Calculated properties

Calculations on an ordered alloy with Si on 1 of 32 Ge sites in Ge [Fd-3m] (neutral Ge31Si cell of symmetry I-43m, in tension along [111], other stresses relaxed) with RPBE (remark: not checked against measurements; earlier instabilities weren't tested) yield an ideal tensile strength (first maximum of the true stress) of 11.1 GPa, an engineering strain at the peak of the tensile stress–strain curve of 17.5 % and a relative change in theoretical tensile strength σth vs. the pure host of 2.3 %. With r²SCAN + T-matrix, we obtain for a Sb atom occupying a P lattice site in 3C-gallium(III) phosphide (uncharged) (remark: not checked against measurements) a lowest frequency of resonant phonon scattering, identified from phase shifts, sharp or broad of 2.4 THz. Calculations on the band of the Si-H stretch of SiH bonded to three Si (2 modes per cell) at the reacting site after the step Si-H* + CoCp2 → Si-C5H5* + CoH(C5H5) on Si(100)-(2×1), with one H on each dimer atom (1.2 nm² cell) with PBEsol (remark: the product may have lower forms) yield a mean harmonic wavenumber weighted by IR intensity of 2112 cm⁻¹. Calculations on an ordered monolayer of the carboxylic acid C8H8O2 (R-COOH → RCOO* + H*, R = benzyl, H* on a surface anion) on bare monoclinic ZrO2(-111) with r²SCAN+rVV10 on rev-vdW-DF2 geometries (remark: not checked against measurements; a small difference, which magnifies errors) yield an energy change per molecule added on taking the packing density from 2.25 to 4.51 per nm² (negative if energy is released) of -1.6 eV. Calculations on the reaction between HF and Al(OH)2(NHAlCl2(H2O))(H2O) in water yielding Al(OH)2(NH2)(H2O) and AlFCl2(H2O) (1 mol dm⁻³ in pure water, undissociated forms, no explicit solvent) with DLPNO-CCSD(T)/CBS//B3LYP-D4 plus ωB97M-V/SMD solvation (remark: checked against only a few measurements; the continuum hydrates HF too weakly) yield a change in Gibbs energy on reaction at 25 °C of -82.7 kJ mol⁻¹. Calculations on an O atom (neighbours Ga at 1.81 Å (which has 4 O), Zn at 1.90 Å (4 O), Zn at 1.93 Å (4 O); 3.19 Å from the defect) at an O vacancy holding one H (charge 0; as H on metal; the missing O was bonded to 2 Ga and 1 Zn; nearest metals Ga at 1.7 Å, Ga at 2.0 Å, Zn at 2.1 Å, Zn at 2.5 Å and Zn at 3.4 Å) in amorphous gallium-zinc oxide (1:2 Ga:Zn) with LAK on r²SCAN geometries (remark: not checked against measurements; a learned potential made the glass; this form is never the stable one in HSE06) yield an oxygen-17 isotropic hyperfine coupling (HFC) of -71.1 MHz, an oxygen-17 principal hyperfine parameter A of smallest magnitude of -62.3 MHz, a principal ¹⁷O hyperfine coupling constant of intermediate magnitude of -62.5 MHz and a largest-magnitude principal component of the oxygen-17 hyperfine interaction of -88.3 MHz. With r²SCAN + transition-state theory with a kT/h prefactor, we obtain for a near-interface Si dangling bond backed by three O, SiO2 on Si0.75Ge0.25(110) strained to Si (4.3 Å into the amorphous SiO2 from interface 2, total charge 0, reaction: Si-H → bare Si + H on a nearby anion) (remark: one path at one site in one model; the products have a lower arrangement; the same calculation in HSE06 missed its lab check) a log10 of the ZPE-corrected reverse rate constant in s⁻¹ at 125 °C of 6.7 and a log10 of the ZPE-corrected reverse rate constant in s⁻¹ at 400 °C of 9.5. Calculations on a defect pair of a C atom occupying a S lattice site and a N atom occupying a S lattice site in 2H-molybdenum disulphide (2H polytype, at the measured lattice, charge -1, C3v symmetry, local vibrational mode: the highest of 4, 2-fold degenerate) with r2SCAN yield a ¹²C→¹³C isotope shift of the harmonic frequency for the defect's C atom of -25.8 cm⁻¹. Calculations on the band of the Mo-O stretch of O bonded to Mo and Si (mixed with the Si-O stretch of O bonded to Mo and Si; one mode per cell) at the reacting site before the step O-MoCl4* + AlEt3 → O-MoEtCl3* + AlEt2Cl (earlier: MoCl5 binds at O-H and loses Cl as HCl) on α-cristobalite SiO2(101) with 4.9 single silanols per nm² (1.6 nm² cell) with PBEsol yield a d_avg of the bonds involved in the stretching mode of 1.792 angstrom. Calculations on polar Pca2₁ HfO2 with cation-site fractions of 3.12% Ca and 3.12% Mo (relaxed lattice parameters and positions (zero stress), one Hf30CaMoO64 SQS, no configurational averaging) with r2SCAN (remark: not checked against measurements) yield a B_VRH of 198 GPa and a GH of 110 GPa. Calculations on the dissociation of adsorbed HCOOH to adsorbed CHOH and O on Ru(10-15) with 1.8 preadsorbed acetylacetonate ligands per nm² (1.69 nm² cell, acac: acetylacetonate) with rev-vdW-DF2 (remark: this method missed its lab check on clean surfaces' barriers; the barrier may be far too high, as the path may not begin at the reactant's lowest pose; the barrier may be too low, as DFT didn't follow the whole path; any barrier to entering the layer is left out) yield a transition-state energy referenced to the vapour-phase reactant of -0.75 eV. With optB86b-vdW on r²SCAN geometries, we obtain for Li solute in zirconium monocarbide [Fm-3m, #225] (chemical potentials bounded by the elemental phases or spontaneous vacancy formation, competing compounds not considered) (remark: not checked against measurements) a Q_int (equilibrium, Zr-rich, from the most stable site) of 1.45 eV and a Q_int (equilibrium, C-rich, from the most stable site) of 1.45 eV.